amorphous InGaZnO4 (cooled at 270 K/ps), O atom (bonded to 1 Ga and 2 Zn; 3.25 Å from the defect) at an O vacancy holding one H (charge -1; as H on metal; the missing O was bonded to 2 In and 2 Zn; nearest metals Zn at 1.9 Å, In at 2.0 Å, In at 2.5 Å, Zn at 2.8 Å and In at 3.5 Å) / r²SCAN (remark: such values missed their lab check; a learned potential made the glass; metals trap two of the electrons, and in HSE06 such forms are almost never as stable as charge +1; includes a lasting rearrangement of the glass) / ¹⁷O QCC (C_Q): 4.47 MHz / electric field gradient asymmetry parameter: 0.74